Simulation summary

Compound  Symmetry  Method  Formation energy [eV/atom]
C₁₀H₁₀Na₂O₈S₂  P2₁/c  r²SCAN+rVV10  -0.72